Simulation summary

When a neutral vacancy on the arsenic sublattice (VAs) in AsCu5Sn (P4/mmm, no. 123) (28-atom cell, from the pure elements) is calculated with PET-OMat-S (machine-learned potential), the energy of formation is 1.29 eV.
When a neutral vacancy on the tungsten sublattice (VW) (site 1 of 7) in NbTa4W11 (P-4m2, no. 115) (32-atom cell, from the pure elements) is calculated with r2SCAN+SOC (remark: doubtful: it includes the strain energy of another functional's geometry), the energy of formation is 4.42 eV.
When a neutral scandium-on-ruthenium antisite (ScRu) in Ga2Ru2Sc (P4/mbm, no. 127) (30-atom cell, from the pure elements) is calculated with PET-OMAD-S (machine-learned potential) (remark: doubtful: the cell's symmetry or starting geometry may have kept it from a lower structure), the energy of formation is 0.30 eV.
We ran PBEsol on a neutral Zn-on-Nb antisite in TiNbPdZn (P4mm) (32-atom cell, from the pure elements) and found that its energy of formation is 0.03 eV.